Calculated properties

- H atom transfer from adsorbed CH₃OH to the Si-terminated CoSi₂(111) surface, leaving CH₂OH*: rev-vdW-DF2 breaking C-H bond distance at the TS 1.47 Å, abs(ν_imag) at the TS, rigid slab 837 cm^-1, q_ads(TS), net Bader charge -0.30 e, zero-point energy correction to the forward activation energy -0.14 eV
- cluster of 3 W atoms on Ti(0001), most stable structure located, not reacted with the substrate: DFT (PBEsol) (remark: the same calculation in r2SCAN+rVV10 missed its lab check; includes a change of the slab's own moment; rests on an intact structure that is metastable against reacting with the surface; the program warned about an electronic state; the slab's magnetism may be an artefact) binding energy per atom relative to isolated adatoms (positive = bound) 0.77 eV, energy cost of splitting off one atom as an isolated adatom 1.30 eV
- cubic BP, H interstitial defect, defect charge of -1: r2SCAN meta-GGA interatomic separation r(H-P) for the 4 P atoms closest to H 1.92 Å, H–P stretching force constant for the 4 nearest P neighbors -1.2 eV/Å², interatomic separation r(H-B) for the 6 B atoms closest to H 2.29 Å, H–B stretching force constant for the 6 nearest B neighbors 1.6 eV/Å²
- gas-phase ion-pair formation e⁻ + AlF3(thf) → AlF2(thf)⁺ + F⁻ + e⁻, thf: tetrahydrofuran: PBE0-D3(BJ)//ωB97X-D3(BJ) (remark: not checked against measurements) 0 K thermochemical threshold energy 9.52 eV
- gaseous FeBr2(CO)2, name: dibromodicarbonyliron: ωB97M-V//ωB97X-D3(BJ) (remark: not checked against measurements) IP_vert 9.23 eV, VEA 1.99 eV, electron affinity (adiabatic) 2.55 eV, vertical photodetachment energy of the anion 3.17 eV
- P42/nmc tetragonal modification of HfO₂, epitaxially strained to the (101) plane of the polar phase at +2% biaxial strain, in its own lowest-energy orientation: r2SCAN meta-GGA (remark: not checked against measurements; the tetragonal cell is distorted, and is tetragonal only on average) ε∞ (mean) 4.68
- gaseous RuF6: ωB97M-V//PBE0-D3(BJ) ground-state spin multiplicity 3
- gas-phase dissociation i-C3F7 → CF3CCF3 + F, parent molecule: heptafluoroisopropyl radical: r2SCAN-D4//ωB97X-D3(BJ) (remark: not checked against measurements) bond dissociation energy at 0 K 5.07 eV
- isolated slab with 8 metal-atom layers built from bulk P21/c ZrO₂ in the (011) orientation, each face with 3 O exchanged for NH per 38 Å²: LDA on r2SCAN+rVV10 geometries (remark: not checked against measurements) specific surface energy (mean of both faces, relative to the crystal and free NH3 and H2O at 0 K) 2.83 J m-2, formation energy relative to bulk monoclinic P21/c and gas-phase NH₃ and H₂O at 0 K 837.7 meV per cation, substitution energy relative to the clean slab, per O replaced by NH, with NH₃ as reactant and H₂O as by-product (negative if exothermic) 0.901 eV
- reaction Ni(CH2CHCH2)(Cp)* → Ni(cyclo[CCHCHCHCH])(CH2CHCH2)* + H* on Ni(111): harmonic transition-state theory on RPBE//rev-vdW-DF2 (remark: the reactant is unbound in this method, so this means little) log10 kf(200 °C) in s⁻¹ 9.5, log10 kf(300 °C) in s⁻¹ 10.1, log10 kf(400 °C) in s⁻¹ 10.6
- bare (110) face of InP, Cl atom (bonded to In of the surface) of the adsorbed product of the step MoO2Cl2 → MoO2Cl* + Cl*, adsorbed at an areal density of 0.68/nm²: PBEsol ΔSCF on r2SCAN+rVV10 geometries (remark: not checked against measurements; the product may have lower forms) Cl 2p3/2 core-level shift with respect to Mo-bound Cl in gaseous MoO₂Cl₂ -3.91 eV
- the aqueous cleavage of the Sn-O bond of Sn(OH)3-OZn(OH)(H2O)2 (a cluster model of an oxide of In, Ga, Zn or Sn, such as IGZO or ITO) by HF, 3 further explicit waters, etchant at 1 mol/L, a path on which the metal first binds the new group: B3LYP-D4/C-PCM (remark: this method missed its lab check; the metal has fewer neighbors than in many solids, so may react far more easily than its film; the metal may hold too few waters; ωB97M-V's barriers on metals are below measured ones; forms with a further bridge, which can be much lower, were left out) ΔG(lower → upper point) at T = 25 °C using the barrier-determining pair from ωB97M-V 50.8 kJ/mol
- H-occupied O vacancy in amorphous In-Ga oxide with In:Ga = 2:1, average of 3 sites, each surrounded by 2 In + 2 Ga: HSE06 hybrid DFT (remark: a learned potential made the glass; not checked against measurements) ΔEr per H, empty vacancy (charge 0) + H₂(g) → filled vacancy (charge +1), Fermi level at the conduction-band minimum, negative = exothermic -0.71 eV
- NbNiTe5 (Cmcm), r2SCAN structure, axes a < b < c: r2SCAN + SOC + Boltzmann transport with a constant relaxation time (remark: the same calculation in r2SCAN missed its lab check on Hall coefficients for a constant mean free path; without dispersion, so weakly bound layers or chains may lie too far apart; a component's sign depends on the scattering that is assumed; so anisotropic that a polycrystal's value can lie far from the mean) ordinary RH at 295 K (H ∥ a, low-field limit, negative if electron-like) -41.4 ×10⁻¹⁰ m³/C, low-field Hall coefficient R0 for H ∥ b at T = 295 K 7.04 ×10⁻¹⁰ m³/C, ordinary Hall coefficient R0 in the low-field limit (T = 295 K, H ∥ c, negative for electrons) -4.41 ×10⁻¹⁰ m³/C, ordinary ⟨RH⟩ (295 K, B → 0, orientation average) -12.9 ×10⁻¹⁰ m³/C
- bare W(110) surface, surface W atom (bonded to 10 W, and to O and C of the adsorbate; 0.1 Å above the adsorbate-free surface's top heavy atom; one of 2 alike) beside reacted CO2 (split into CO (on W) and O (on W)), adsorbed at an areal density of 0.88/nm²: r2SCAN ΔSCF on r2SCAN+rVV10 geometries (remark: its lab check passed, but had no case like this; other products may be lower) Fermi-referenced W 4f7/2 XPS binding energy calibrated to a single measured peak 31.37 eV, ΔBE(W 4f7/2) vs. the substrate peak -0.02 eV, initial-state part of BE(W 4f7/2) − BE(substrate W 4f7/2) 0.13 eV, relaxation contribution to the W 4f7/2 chemical shift with respect to the substrate peak -0.15 eV
- splitting of Ir(PF₃)₃* into co-products Ir(PF₃)₂* and PF₃* on the (111) face of iridium: r2SCAN+rVV10//rev-vdW-DF2 (remark: this method puts whole depositions too far uphill) energy change of the surface reaction, each species adsorbed on its own -0.36 eV
- gaseous InCl(OH)⁺, singlet, cation of: chloro(hydroxo)indium: ωB97X-D3(BJ) In Hirshfeld charge 1.11 e, Cl Hirshfeld charge -0.01 e, Hirshfeld partial charge of the OH fragment -0.10 e
- Au (Fm-3m), Co on Au's site next to a vacancy of Au, in the lowest form on its migration path: DFT (PBEsol) (remark: a rival form or path lies close; this method missed its lab check) defect relaxation volume -12.0 Å3
- H-passivated Si(100)-2×1 surface made up of H–Si–Si–H dimers, gain peak (mostly the Si-H stretch of SiH bonded to three Si) in the infrared difference spectrum (after less before, reacting groups only, field normal to the surface, 20 cm-1 line width) of the step Si-H* + MoCl5 → Si-MoCl4* + HCl, 1.2 nm² surface cell: r2SCAN+rVV10 (remark: not checked against measurements; this method's intensities are noisy on Si and Ge, and weak ones by twofold or more; the product may have lower forms) IR intensity increase ΔI per cell, as one line of the same peak height 14 km/mol
- amorphous InGaZnO4, Zn atom (bonded to 4 O; to 5 O without the defect; 2.67 Å from the defect) at an O vacancy (charge +2; the missing O was bonded to 2 In and 1 Zn; nearest metals In at 2.2 Å, Ga at 2.4 Å, Zn at 2.7 Å, Ga at 3.0 Å and In at 3.0 Å): r2SCAN meta-GGA (remark: such values missed their lab check; a learned potential made the glass) C_Q(⁶⁷Zn) -22.8 MHz, asymmetry parameter η of the electric field gradient tensor 0.88
- clean (001) surface of C54-TiSi₂, reaction MoOF4 → MoOF3* + F*, supercell area 1.57 nm², p_gas = 10 Pa: transition-state theory on r2SCAN+rVV10 (remark: this method missed its lab check on sticking probabilities; a lower, reacted state exists; an upper limit; no saddle was found; other bonds change too; the slab has a lower form) log10 of the net rate per site in s⁻¹ at 150 °C, for this reaction in the absence of competing ones 4.3, log10 of the net rate per site in s⁻¹ at 250 °C, for this reaction in the absence of competing ones 4.2, log10 of the net rate per site in s⁻¹ at 350 °C, for this reaction in the absence of competing ones 4.2, log10 of the net rate per site in s⁻¹ at 450 °C, for this reaction in the absence of competing ones 4.2
- asymmetrical tilt grain boundary Σ3 (11 11 -1)/(115), rotation axis [1-10], in fcc Rh: r2SCAN meta-GGA (remark: may include another fault beside the boundary) shortest rhodium-rhodium distance 2.54 Å
- ScRuSi (Pnma), r2SCAN structure, axes b < a < c: LAK ρλ along the a axis at constant λ 23.8 ×10⁻¹⁶ Ω m², (ρ₀λ)_b, constant mean free path 10.0 ×10⁻¹⁶ Ω m², resistivity–mean free path product for transport along c, constant-λ approximation 12.9 ×10⁻¹⁶ Ω m², ρ·λ (constant-MFP model, with ρ taken as 3/Tr σ) 13.7 ×10⁻¹⁶ Ω m²
- C₂H₅ + O → CH₃CH + OH reaction with all species adsorbed on Mo(321): rev-vdW-DF2 (remark: this method missed its lab check) ΔE‡ from the separately adsorbed reactants 1.27 eV